Relaxed structures from a DFT study of In on Si's site at the C core of the basal 90° Shockley partial in SiC (P63mc)

They can include metastable forms and reference structures, such as a clean host or a free molecule. Learned potentials proposed many of the starting structures, and made any amorphous part.

The defect in the dipole's cell (C448InSi447, charge -1), relaxed in r2SCAN:
896
Lattice="19.5304 -20.1947 -1.4829 17.7455 20.1947 1.5496 0 0 12.3107" pbc="T T T"
C 6.97 -2.972 -0.073
Si 5.31 -2.249 -0.099
C 19.101 -17.97 -0.037
Si 20.9 -17.345 -0.036
C 20.983 -15.45 -0.011
C 15.689 -15.427 -0.017
Si 17.463 -14.803 -0.01
Si 22.776 -14.826 -0.003
C 17.501 -12.911 0.012
C 22.815 -12.919 0.024
Si 15.737 -12.279 0.013
Si 21.042 -12.286 0.021
Si 26.388 -12.31 0.049
C 10.43 -10.42 0.021
C 15.739 -10.402 0.032
C 21.053 -10.391 0.04
Si 13.965 -9.785 0.033
Si 19.273 -9.761 0.041
C 8.65 -7.955 0.002
Si 10.425 -7.359 0.035
C 31.812 -5.316 0.027
Si 6.934 -4.844 -0.04
Si 28.179 -4.574 0.037
C 33.732 -2.811 -0.01
C 28.169 -2.601 0.001
Si 31.966 -2.15 -0.025
C 26.399 -10.392 0.054
Si 24.619 -9.746 0.051
C 13.948 -7.913 0.054
C 19.253 -7.865 0.061
C 24.616 -7.829 0.066
C 29.973 -7.822 0.053
Si 15.699 -7.262 0.062
Si 21.023 -7.231 0.067
Si 26.399 -7.176 0.068
C 10.421 -5.521 0.063
C 15.655 -5.381 0.089
C 20.972 -5.34 0.089
C 26.384 -5.255 0.082
Si 12.142 -4.824 0.081
Si 17.398 -4.729 0.094
Si 22.739 -4.693 0.096
C 12.091 -2.938 0.135
C 17.298 -2.836 0.125
C 22.624 -2.799 0.127
Si 15.503 -2.22 0.137
Si 20.796 -2.188 0.121
Si 26.225 -2.075 0.133
C 20.577 -0.304 0.141
Si 18.768 0.322 0.131
Si 10.316 -2.406 0.173
C 15.257 -0.333 0.157
Si 13.422 0.275 0.197
Si 24.046 0.369 0.197
C 25.841 -0.221 0.301
C 9.89 -0.559 0.465
C 8.299 -0.55 1.101
C 29.62 -0.196 1.301
C 4.416 -2.875 1.449
Si 7.885 -2.391 1.435
C 2.919 -0.316 1.412
Si 4.749 0.295 1.367
Si 31.41 0.385 1.423
C 4.934 2.189 1.432
Si 6.777 2.775 1.444
Si 18.244 -17.334 1.504
C 23.655 -15.467 1.533
C 18.328 -15.442 1.526
Si 14.833 -14.779 1.526
Si 20.11 -14.812 1.531
C 14.858 -12.898 1.548
Si 13.092 -12.276 1.549
Si 7.771 -7.346 1.532
C 7.782 -5.491 1.514
C 30.997 -2.759 1.528
Si 2.7 -2.212 1.451
Si 34.666 -2.185 1.522
Si 29.208 -2.051 1.499
C 34.876 -0.292 1.486
Si 36.68 0.333 1.497
C 31.586 2.273 1.496
Si 33.36 2.88 1.509
Si 28.166 3.018 1.524
C 6.817 4.686 1.5
C 28.179 4.865 1.539
Si 29.948 5.448 1.537
Si 10.43 10.442 1.546
C 15.799 12.311 1.53
C 21.099 12.283 1.532
Si 17.585 12.932 1.526
Si 22.873 12.889 1.531
Si 12.242 12.976 1.529
C 17.642 14.825 1.503
C 22.905 14.763 1.508
Si 14.098 15.486 1.501
Si 19.434 15.452 1.497
C 19.547 17.35 1.465
Si 17.806 17.996 1.467
C 20.152 -12.914 1.555
C 25.487 -12.94 1.58
Si 18.384 -12.284 1.555
Si 23.712 -12.293 1.569
C 13.09 -10.414 1.567
C 18.391 -10.396 1.575
C 23.726 -10.387 1.585
Si 11.315 -9.811 1.563
Si 16.615 -9.767 1.575
Si 21.943 -9.754 1.584
Si 27.291 -9.744 1.596
C 11.307 -7.954 1.573
C 16.594 -7.88 1.596
C 21.93 -7.851 1.603
C 27.296 -7.816 1.603
Si 13.057 -7.301 1.591
Si 18.355 -7.244 1.603
Si 23.707 -7.209 1.608
Si 29.08 -7.169 1.591
C 13.026 -5.429 1.619
C 18.302 -5.358 1.627
C 23.668 -5.31 1.629
C 29.092 -5.234 1.577
Si 9.548 -4.909 1.595
Si 14.756 -4.754 1.629
Si 20.058 -4.714 1.633
Si 30.924 -4.659 1.563
Si 25.446 -4.645 1.632
C 21.249 2.229 1.648
C 26.43 2.387 1.638
Si 17.701 2.837 1.643
Si 22.986 2.876 1.646
C 12.237 4.678 1.608
C 17.616 4.727 1.613
C 22.921 4.759 1.611
Si 8.624 5.298 1.569
Si 14.021 5.333 1.606
Si 19.379 5.365 1.608
Si 24.663 5.43 1.595
C 8.634 7.23 1.561
C 13.992 7.243 1.58
C 19.34 7.258 1.583
C 24.643 7.298 1.576
C 29.954 7.315 1.557
Si 12.204 7.868 1.573
Si 17.559 7.88 1.579
Si 22.869 7.894 1.578
Si 28.18 7.919 1.56
C 12.207 9.782 1.553
C 17.551 9.771 1.557
C 22.856 9.765 1.561
Si 15.777 10.409 1.552
Si 21.09 10.397 1.555
Si 26.398 10.38 1.563
C 9.556 -3.079 1.684
C 14.661 -2.861 1.666
C 19.944 -2.821 1.66
C 25.353 -2.746 1.669
Si 12.872 -2.264 1.68
Si 18.136 -2.202 1.661
Si 23.489 -2.157 1.67
C 17.923 -0.316 1.673
C 23.219 -0.279 1.722
Si 16.105 0.31 1.686
Si 21.418 0.338 1.683
C 10.511 2.097 1.662
C 15.94 2.204 1.655
Si 12.304 2.771 1.654
C 12.577 -0.376 1.767
Si 10.701 0.192 1.903
Si 26.622 0.543 1.883
Si 7.489 0.206 2.746
Si 28.832 0.547 2.805
C 5.611 -0.358 2.875
C 19.101 -17.97 3.041
Si 20.9 -17.345 3.042
Si 6.936 -4.85 3.038
C 7 -2.977 2.985
Si 5.324 -2.254 2.969
C 32.235 -0.264 2.975
Si 2.066 0.322 2.958
Si 34.034 0.348 3.02
C 7.682 2.11 2.973
C 2.237 2.215 2.981
C 34.204 2.238 3.046
C 29.008 2.392 3.041
Si 4.054 2.829 2.978
Si 30.767 2.941 3.043
Si 5.929 5.336 3.038
C 14.973 14.841 3.044
C 20.285 14.807 3.042
Si 22.067 15.424 3.037
Si 16.776 15.465 3.038
C 16.889 17.363 3.011
C 20.982 -15.45 3.067
C 15.689 -15.428 3.061
Si 17.463 -14.803 3.068
Si 22.776 -14.826 3.075
C 17.5 -12.91 3.09
C 22.814 -12.92 3.102
Si 15.737 -12.279 3.09
Si 21.042 -12.287 3.099
Si 26.388 -12.311 3.126
C 10.429 -10.423 3.097
C 15.738 -10.401 3.109
C 21.053 -10.391 3.118
C 26.399 -10.392 3.132
Si 13.965 -9.783 3.109
Si 19.274 -9.761 3.118
Si 24.619 -9.746 3.128
C 8.65 -7.954 3.078
C 13.947 -7.907 3.126
C 19.254 -7.866 3.138
C 24.616 -7.829 3.144
C 29.973 -7.822 3.131
Si 10.425 -7.359 3.109
Si 15.7 -7.261 3.137
Si 21.024 -7.231 3.145
Si 26.399 -7.176 3.145
C 10.417 -5.513 3.131
C 31.811 -5.316 3.104
Si 28.179 -4.574 3.114
C 33.733 -2.811 3.068
C 28.169 -2.601 3.079
Si 31.966 -2.15 3.053
Si 9.543 2.696 3.149
C 9.525 4.634 3.124
C 25.545 4.829 3.135
C 30.812 4.813 3.07
Si 11.319 5.299 3.137
Si 16.709 5.353 3.147
Si 22.03 5.381 3.145
Si 27.3 5.464 3.089
C 11.31 7.225 3.113
C 16.672 7.253 3.122
C 21.996 7.266 3.121
C 27.295 7.322 3.097
Si 9.53 7.871 3.099
Si 14.885 7.874 3.116
Si 20.22 7.883 3.119
Si 25.52 7.912 3.11
C 9.537 9.794 3.086
C 14.882 9.774 3.094
C 20.207 9.767 3.097
C 25.511 9.77 3.103
Si 13.105 10.419 3.088
Si 18.439 10.404 3.092
Si 23.739 10.387 3.096
C 13.126 12.331 3.07
C 18.457 12.299 3.069
C 23.741 12.259 3.076
Si 14.92 12.945 3.065
Si 20.234 12.919 3.066
C 15.652 -5.379 3.163
C 20.973 -5.34 3.167
C 26.384 -5.255 3.159
Si 12.142 -4.82 3.159
Si 17.396 -4.729 3.169
Si 22.74 -4.693 3.174
C 12.089 -2.934 3.209
C 17.286 -2.836 3.195
C 22.627 -2.799 3.204
Si 10.321 -2.403 3.223
Si 15.486 -2.22 3.204
Si 20.8 -2.187 3.199
Si 26.225 -2.075 3.211
C 15.257 -0.333 3.233
C 20.578 -0.304 3.218
Si 18.77 0.324 3.209
C 13.246 2.173 3.205
C 18.607 2.216 3.186
C 23.866 2.259 3.191
Si 15.018 2.818 3.188
Si 20.357 2.851 3.182
Si 25.569 2.969 3.175
C 14.936 4.712 3.152
C 20.276 4.737 3.152
Si 13.424 0.277 3.281
Si 24.046 0.369 3.274
C 25.841 -0.221 3.379
C 9.894 -0.566 3.537
C 8.303 -0.558 4.178
C 29.62 -0.196 4.379
Si 4.754 0.294 4.44
C 4.416 -2.875 4.514
Si 7.884 -2.397 4.508
Si 2.701 -2.213 4.521
C 2.922 -0.317 4.486
Si 31.41 0.385 4.5
C 4.934 2.187 4.507
Si 6.777 2.768 4.52
C 19.539 17.349 4.544
Si 17.802 17.996 4.545
C 17.998 19.892 4.519
Si 18.244 -17.334 4.582
C 23.656 -15.469 4.61
C 18.328 -15.442 4.603
Si 14.833 -14.78 4.604
Si 20.11 -14.813 4.609
C 14.858 -12.899 4.626
C 20.152 -12.914 4.633
Si 13.092 -12.277 4.626
Si 18.384 -12.284 4.633
Si 23.713 -12.294 4.646
C 13.091 -10.415 4.642
Si 11.316 -9.814 4.638
C 11.308 -7.959 4.644
Si 7.77 -7.351 4.612
C 7.78 -5.497 4.591
Si 30.924 -4.659 4.64
C 30.997 -2.759 4.606
Si 34.666 -2.185 4.601
Si 29.208 -2.051 4.577
C 34.875 -0.292 4.564
Si 36.679 0.333 4.576
C 31.586 2.273 4.574
Si 33.36 2.88 4.587
Si 28.166 3.018 4.602
C 6.818 4.681 4.575
C 28.178 4.865 4.617
Si 8.625 5.294 4.643
Si 29.948 5.447 4.614
C 8.635 7.227 4.636
C 29.954 7.314 4.634
Si 12.204 7.867 4.65
Si 28.179 7.917 4.637
C 12.207 9.782 4.63
C 17.55 9.771 4.634
C 22.857 9.765 4.638
Si 10.43 10.442 4.624
Si 15.777 10.408 4.629
Si 21.09 10.397 4.632
Si 26.399 10.379 4.64
C 15.799 12.31 4.607
C 21.099 12.283 4.609
Si 17.584 12.932 4.604
Si 22.873 12.888 4.609
Si 12.242 12.976 4.606
C 17.64 14.824 4.581
C 22.906 14.764 4.584
Si 14.098 15.486 4.579
Si 19.431 15.452 4.575
C 25.488 -12.941 4.657
C 18.39 -10.396 4.653
C 23.726 -10.388 4.663
Si 16.615 -9.767 4.652
Si 21.943 -9.754 4.662
Si 27.292 -9.744 4.674
C 16.593 -7.88 4.672
C 21.93 -7.851 4.681
C 27.296 -7.816 4.681
Si 13.057 -7.302 4.666
Si 18.355 -7.244 4.68
Si 23.708 -7.209 4.686
Si 29.08 -7.169 4.668
C 13.025 -5.43 4.692
C 18.302 -5.358 4.702
C 23.668 -5.31 4.707
C 29.092 -5.234 4.655
Si 9.547 -4.92 4.669
Si 14.756 -4.755 4.705
Si 20.058 -4.714 4.709
Si 25.446 -4.645 4.71
C 9.555 -3.089 4.703
C 14.66 -2.861 4.737
C 19.944 -2.821 4.732
C 25.353 -2.746 4.747
Si 18.136 -2.201 4.731
Si 23.489 -2.157 4.748
C 17.922 -0.316 4.749
C 10.509 2.092 4.734
C 15.939 2.204 4.731
C 21.249 2.229 4.726
C 26.43 2.387 4.716
Si 12.302 2.769 4.731
Si 17.7 2.837 4.72
Si 22.986 2.876 4.724
C 12.237 4.676 4.686
C 17.615 4.727 4.691
C 22.921 4.759 4.688
Si 14.02 5.332 4.684
Si 19.379 5.365 4.686
Si 24.663 5.43 4.673
C 13.992 7.242 4.658
C 19.34 7.257 4.661
C 24.643 7.298 4.653
Si 17.559 7.88 4.657
Si 22.869 7.894 4.655
Si 12.87 -2.265 4.762
C 12.575 -0.378 4.847
C 23.219 -0.279 4.8
Si 16.104 0.31 4.763
Si 21.418 0.338 4.762
Si 10.698 0.186 4.983
Si 26.622 0.543 4.961
Si 7.489 0.203 5.827
C 5.608 -0.357 5.95
Si 28.832 0.546 5.883
C 6.971 -2.983 6.04
Si 5.312 -2.253 6.037
Si 2.068 0.321 6.034
C 7.684 2.109 6.049
C 19.101 -17.97 6.119
Si 20.901 -17.346 6.119
C 20.983 -15.451 6.144
C 15.689 -15.427 6.139
Si 17.463 -14.803 6.145
Si 6.93 -4.855 6.115
C 33.732 -2.811 6.146
Si 31.966 -2.15 6.131
C 32.235 -0.264 6.053
Si 34.034 0.348 6.098
C 2.238 2.214 6.058
C 34.204 2.238 6.124
C 29.008 2.392 6.119
Si 4.055 2.827 6.055
Si 30.767 2.941 6.12
C 30.812 4.813 6.148
Si 5.93 5.335 6.115
C 13.126 12.331 6.148
C 18.456 12.299 6.146
Si 14.92 12.945 6.143
Si 20.234 12.918 6.143
C 14.973 14.841 6.122
C 20.284 14.806 6.118
Si 22.066 15.423 6.113
Si 16.776 15.465 6.116
C 16.889 17.363 6.09
Si 22.776 -14.826 6.153
C 17.5 -12.911 6.168
C 22.815 -12.92 6.179
Si 15.737 -12.279 6.168
Si 21.042 -12.287 6.176
Si 26.389 -12.312 6.204
C 10.43 -10.422 6.176
C 15.739 -10.402 6.187
C 21.053 -10.391 6.196
C 26.399 -10.393 6.209
Si 13.965 -9.785 6.184
Si 19.273 -9.761 6.196
Si 24.62 -9.746 6.206
C 8.648 -7.961 6.155
C 13.948 -7.912 6.199
C 19.253 -7.865 6.216
C 24.617 -7.829 6.222
C 29.973 -7.822 6.208
Si 10.427 -7.372 6.181
Si 15.699 -7.262 6.212
Si 21.023 -7.231 6.222
Si 26.399 -7.176 6.223
C 10.422 -5.539 6.194
C 15.655 -5.381 6.236
C 20.972 -5.34 6.244
C 26.384 -5.255 6.237
C 31.812 -5.316 6.182
Si 12.14 -4.829 6.238
Si 17.398 -4.729 6.243
Si 28.179 -4.574 6.192
C 28.169 -2.601 6.157
Si 9.545 2.704 6.222
C 9.525 4.638 6.198
C 14.936 4.712 6.229
C 20.276 4.737 6.23
C 25.545 4.829 6.213
Si 11.32 5.301 6.215
Si 16.709 5.353 6.224
Si 22.03 5.38 6.223
Si 27.3 5.464 6.167
C 11.311 7.226 6.191
C 16.672 7.253 6.199
C 21.996 7.265 6.198
C 27.295 7.322 6.175
Si 9.53 7.869 6.176
Si 14.885 7.874 6.194
Si 20.22 7.883 6.196
Si 25.52 7.91 6.188
C 9.537 9.793 6.163
C 14.883 9.774 6.171
C 20.207 9.766 6.174
C 25.511 9.768 6.179
Si 13.105 10.419 6.166
Si 18.439 10.404 6.169
Si 23.739 10.385 6.174
C 23.739 12.257 6.153
Si 22.739 -4.693 6.252
C 12.087 -2.942 6.286
C 17.298 -2.836 6.263
C 22.624 -2.799 6.282
Si 10.309 -2.421 6.266
Si 15.504 -2.218 6.269
Si 20.796 -2.188 6.276
Si 26.225 -2.075 6.289
C 15.256 -0.332 6.309
C 20.577 -0.304 6.296
Si 18.768 0.322 6.287
C 13.245 2.173 6.282
C 18.605 2.215 6.264
C 23.866 2.259 6.269
Si 15.017 2.816 6.265
Si 20.355 2.85 6.259
Si 25.569 2.969 6.253
Si 13.416 0.275 6.366
Si 24.046 0.369 6.352
C 25.841 -0.221 6.457
C 9.886 -0.573 6.62
C 8.291 -0.571 7.257
C 29.62 -0.196 7.457
Si 4.752 0.292 7.517
C 9.462 -3.18 7.618
C 4.43 -2.876 7.599
Si 7.866 -2.412 7.558
Si 2.71 -2.214 7.603
C 2.921 -0.318 7.563
C 34.876 -0.292 7.641
Si 31.41 0.385 7.578
C 4.936 2.186 7.585
Si 6.779 2.771 7.597
C 19.547 17.349 7.622
Si 17.806 17.995 7.623
C 18 19.891 7.596
Si 18.244 -17.334 7.66
C 23.656 -15.469 7.687
C 18.328 -15.443 7.681
Si 14.833 -14.779 7.681
Si 20.111 -14.813 7.687
C 14.858 -12.898 7.703
C 20.152 -12.913 7.71
C 25.488 -12.941 7.735
Si 13.092 -12.275 7.704
Si 18.384 -12.284 7.71
Si 23.713 -12.294 7.724
C 13.09 -10.411 7.72
C 18.39 -10.396 7.73
C 23.726 -10.387 7.74
Si 11.314 -9.809 7.719
Si 16.614 -9.767 7.73
Si 21.943 -9.754 7.739
C 11.305 -7.951 7.728
Si 7.761 -7.362 7.689
Si 13.06 -7.309 7.739
Si 29.08 -7.169 7.746
C 7.763 -5.521 7.668
C 29.092 -5.234 7.733
Si 9.532 -4.951 7.721
Si 30.924 -4.659 7.718
C 30.997 -2.759 7.684
Si 34.667 -2.186 7.678
Si 29.208 -2.051 7.655
Si 36.681 0.333 7.653
C 31.586 2.273 7.651
Si 33.36 2.88 7.665
Si 28.166 3.018 7.679
C 6.819 4.683 7.652
C 28.179 4.865 7.695
Si 8.627 5.292 7.722
Si 29.948 5.448 7.692
C 8.636 7.226 7.714
C 13.993 7.244 7.736
C 19.34 7.257 7.738
C 24.643 7.298 7.731
C 29.955 7.315 7.712
Si 12.205 7.868 7.728
Si 17.559 7.88 7.734
Si 22.869 7.892 7.733
Si 28.18 7.918 7.716
C 12.207 9.782 7.707
C 17.551 9.771 7.712
C 22.855 9.762 7.715
Si 10.43 10.441 7.701
Si 15.777 10.409 7.706
Si 21.089 10.396 7.71
Si 26.398 10.376 7.717
C 15.799 12.311 7.685
C 21.097 12.281 7.686
Si 17.584 12.932 7.681
Si 22.87 12.885 7.687
Si 12.242 12.976 7.684
C 17.642 14.824 7.659
C 22.902 14.759 7.66
Si 14.098 15.485 7.657
Si 19.434 15.452 7.653
Si 27.292 -9.744 7.752
C 16.591 -7.878 7.75
C 21.93 -7.851 7.758
C 27.296 -7.816 7.758
Si 18.353 -7.243 7.758
Si 23.707 -7.209 7.764
C 13.036 -5.45 7.759
C 18.3 -5.357 7.781
C 23.667 -5.31 7.784
Si 14.76 -4.754 7.777
Si 20.056 -4.714 7.788
Si 25.446 -4.645 7.787
C 14.699 -2.86 7.791
C 19.941 -2.822 7.812
C 25.352 -2.746 7.825
Si 12.909 -2.277 7.832
Si 18.13 -2.203 7.811
Si 23.488 -2.157 7.826
C 17.92 -0.317 7.827
Si 16.101 0.305 7.841
Si 21.417 0.337 7.839
C 10.512 2.119 7.798
C 15.937 2.202 7.81
C 21.249 2.229 7.803
C 26.43 2.387 7.794
Si 12.302 2.777 7.806
Si 17.698 2.836 7.798
Si 22.986 2.876 7.802
C 12.24 4.682 7.764
C 17.615 4.726 7.768
C 22.921 4.759 7.766
Si 14.021 5.335 7.762
Si 19.379 5.364 7.763
Si 24.663 5.43 7.751
C 12.561 -0.378 7.929
C 23.219 -0.279 7.877
Si 26.622 0.543 8.039
Si 10.652 0.224 8.07
Si 7.48 0.212 8.907
C 5.602 -0.359 9.026
Si 28.832 0.547 8.96
C 7.017 -2.977 9.146
Si 5.336 -2.255 9.126
C 32.235 -0.264 9.131
Si 2.069 0.321 9.111
C 7.683 2.117 9.126
C 2.239 2.214 9.136
Si 4.056 2.827 9.132
C 19.102 -17.97 9.196
Si 20.901 -17.346 9.197
C 20.983 -15.451 9.222
C 15.689 -15.427 9.217
Si 17.463 -14.803 9.223
Si 22.777 -14.826 9.23
C 17.5 -12.91 9.245
Si 15.737 -12.278 9.246
C 8.65 -7.955 9.234
Si 6.942 -4.853 9.195
C 33.733 -2.811 9.223
C 28.169 -2.601 9.234
Si 31.966 -2.15 9.208
Si 34.034 0.348 9.175
C 34.204 2.238 9.201
C 29.008 2.392 9.196
Si 30.767 2.941 9.198
C 30.812 4.813 9.226
Si 5.931 5.335 9.192
Si 27.3 5.464 9.245
C 9.537 9.794 9.241
C 14.883 9.776 9.249
Si 13.106 10.419 9.243
Si 18.439 10.404 9.247
C 23.732 12.248 9.231
C 13.126 12.331 9.226
C 18.457 12.299 9.224
Si 14.92 12.945 9.221
Si 20.235 12.918 9.221
C 14.974 14.841 9.199
C 20.286 14.807 9.197
Si 22.07 15.422 9.192
Si 16.777 15.465 9.194
C 16.89 17.363 9.167
C 22.815 -12.92 9.257
Si 21.042 -12.286 9.254
Si 26.389 -12.311 9.281
C 10.43 -10.422 9.254
C 15.738 -10.401 9.265
C 21.053 -10.391 9.274
C 26.399 -10.392 9.287
Si 13.965 -9.783 9.264
Si 19.273 -9.761 9.274
Si 24.619 -9.746 9.284
C 13.945 -7.909 9.282
C 19.252 -7.865 9.294
C 24.616 -7.829 9.299
C 29.973 -7.822 9.286
Si 10.423 -7.343 9.267
Si 15.697 -7.26 9.292
Si 21.023 -7.231 9.3
Si 26.399 -7.176 9.301
C 10.419 -5.491 9.287
C 15.65 -5.377 9.318
C 20.971 -5.34 9.322
C 26.384 -5.255 9.315
C 31.812 -5.316 9.26
Si 12.181 -4.842 9.314
Si 17.395 -4.728 9.324
Si 22.739 -4.693 9.33
Si 28.179 -4.574 9.27
C 17.289 -2.836 9.35
In 10.36 -2.323 9.317
C 18.605 2.214 9.341
C 23.866 2.259 9.347
Si 9.55 2.695 9.308
Si 15.015 2.817 9.343
Si 20.355 2.85 9.337
Si 25.569 2.969 9.33
C 9.528 4.637 9.28
C 14.937 4.713 9.307
C 20.276 4.736 9.307
C 25.545 4.829 9.291
Si 11.321 5.303 9.293
Si 16.709 5.353 9.302
Si 22.03 5.38 9.301
C 11.311 7.228 9.269
C 16.672 7.253 9.277
C 21.996 7.265 9.276
C 27.295 7.322 9.253
Si 9.531 7.87 9.253
Si 14.886 7.876 9.271
Si 20.22 7.883 9.274
Si 25.52 7.911 9.266
C 20.207 9.766 9.253
C 25.511 9.769 9.259
Si 23.736 10.381 9.252
C 12.323 -3.024 9.364
C 22.624 -2.799 9.36
Si 15.488 -2.226 9.359
Si 20.795 -2.188 9.354
Si 26.225 -2.075 9.366
C 15.252 -0.337 9.388
C 20.577 -0.304 9.374
Si 13.415 0.276 9.434
Si 18.767 0.321 9.364
Si 24.046 0.369 9.43
C 13.241 2.177 9.362
C 25.84 -0.221 9.535
C 9.775 -0.304 9.727
C 8.256 -0.511 10.366
C 29.62 -0.196 10.534
C 2.922 -0.317 10.642
Si 4.753 0.293 10.596
Si 18.244 -17.334 10.737
C 7.776 -5.502 10.749
C 4.428 -2.874 10.676
Si 7.882 -2.381 10.699
Si 2.708 -2.213 10.679
Si 29.208 -2.051 10.732
C 34.876 -0.292 10.719
Si 36.681 0.333 10.73
Si 31.41 0.385 10.656
C 4.936 2.187 10.663
C 31.586 2.273 10.729
Si 6.779 2.772 10.674
Si 33.36 2.88 10.742
C 6.819 4.684 10.731
C 17.642 14.824 10.736
C 22.907 14.764 10.74
Si 14.098 15.485 10.735
Si 19.434 15.452 10.731
C 19.547 17.349 10.698
Si 17.807 17.995 10.7
C 18.001 19.891 10.674
C 23.656 -15.468 10.765
C 18.328 -15.442 10.758
Si 14.833 -14.779 10.759
Si 20.11 -14.812 10.764
C 14.858 -12.898 10.781
C 20.152 -12.913 10.788
C 25.488 -12.94 10.813
Si 13.092 -12.274 10.782
Si 18.384 -12.284 10.788
Si 23.713 -12.293 10.802
C 13.089 -10.411 10.799
C 18.39 -10.396 10.808
C 23.725 -10.387 10.818
Si 11.313 -9.808 10.795
Si 16.614 -9.767 10.808
Si 21.943 -9.754 10.817
Si 27.291 -9.744 10.829
C 11.305 -7.95 10.805
C 16.591 -7.878 10.829
C 21.929 -7.85 10.836
C 27.296 -7.816 10.836
Si 7.768 -7.349 10.766
Si 13.06 -7.309 10.83
Si 18.353 -7.243 10.836
Si 23.707 -7.209 10.841
Si 29.08 -7.169 10.824
C 29.092 -5.234 10.81
Si 9.54 -4.902 10.847
Si 30.924 -4.659 10.796
C 30.997 -2.759 10.761
Si 34.667 -2.186 10.755
Si 28.166 3.019 10.757
C 12.245 4.692 10.842
C 17.615 4.726 10.846
C 22.921 4.759 10.844
C 28.179 4.865 10.772
Si 8.627 5.295 10.799
Si 14.024 5.34 10.839
Si 19.379 5.364 10.841
Si 24.663 5.43 10.828
Si 29.948 5.448 10.77
C 8.636 7.228 10.792
C 13.995 7.247 10.814
C 19.34 7.257 10.816
C 24.643 7.298 10.809
C 29.955 7.316 10.79
Si 12.205 7.869 10.805
Si 17.559 7.88 10.812
Si 22.869 7.892 10.812
Si 28.18 7.919 10.793
C 12.207 9.783 10.785
C 17.551 9.771 10.79
C 22.855 9.762 10.795
Si 10.43 10.442 10.779
Si 15.777 10.409 10.785
Si 21.09 10.397 10.788
Si 26.4 10.38 10.796
C 15.799 12.311 10.763
C 21.098 12.282 10.765
Si 17.585 12.932 10.759
Si 22.872 12.888 10.765
Si 12.242 12.976 10.762
C 13.035 -5.451 10.864
C 18.3 -5.357 10.859
C 23.667 -5.31 10.862
Si 14.759 -4.755 10.867
Si 20.056 -4.714 10.866
Si 25.446 -4.645 10.865
C 14.697 -2.861 10.92
C 19.941 -2.822 10.89
C 25.352 -2.746 10.902
Si 12.905 -2.281 10.918
Si 18.13 -2.203 10.892
Si 23.488 -2.157 10.903
C 17.921 -0.317 10.905
Si 16.102 0.306 10.917
Si 21.417 0.337 10.917
C 10.53 2.148 10.92
C 15.938 2.202 10.886
C 21.249 2.229 10.881
C 26.43 2.388 10.871
Si 12.311 2.791 10.894
Si 17.699 2.836 10.875
Si 22.986 2.876 10.879
C 12.566 -0.382 10.996
C 23.219 -0.279 10.955
C 9.476 -3.118 11.051
Si 26.622 0.543 11.116
Si 10.696 0.244 11.156
Si 7.467 0.221 11.987
Si 28.832 0.547 12.038
C 5.597 -0.353 12.115
C 32.235 -0.264 12.208
Si 2.068 0.321 12.19
C 7.682 2.123 12.211
C 2.238 2.214 12.214
Si 4.056 2.827 12.21
C 16.891 17.363 12.244
Si 34.034 0.348 12.253
C 34.204 2.238 12.279
C 29.008 2.392 12.274
Si 30.767 2.941 12.276
C 30.812 4.813 12.303
Si 5.93 5.336 12.271
Si 27.3 5.464 12.322
C 11.311 7.229 12.347
C 27.295 7.323 12.331
Si 9.53 7.871 12.331
Si 14.886 7.876 12.35
Si 25.52 7.912 12.344
C 9.537 9.794 12.319
C 14.883 9.775 12.328
C 20.207 9.767 12.331
C 25.511 9.77 12.336
Si 13.106 10.419 12.321
Si 18.439 10.404 12.325
Si 23.738 10.385 12.329
C 13.126 12.331 12.303
C 18.457 12.299 12.302
C 23.738 12.255 12.309
Si 14.92 12.945 12.298
Si 20.235 12.919 12.299
C 14.974 14.841 12.277
C 20.287 14.807 12.275
Si 22.071 15.424 12.27
Si 16.777 15.465 12.271
C 13.25 2.174 12.44
C 18.605 2.215 12.419
C 23.866 2.259 12.424
Si 9.546 2.717 12.391
Si 15.02 2.818 12.422
Si 20.356 2.85 12.414
Si 25.569 2.969 12.408
C 9.524 4.648 12.363
C 14.937 4.713 12.385
C 20.276 4.737 12.385
C 25.545 4.829 12.368
Si 11.32 5.305 12.371
Si 16.71 5.354 12.38
Si 22.03 5.381 12.379
C 16.672 7.253 12.355
C 21.996 7.265 12.354
Si 20.22 7.883 12.352
C 18 19.892 13.752
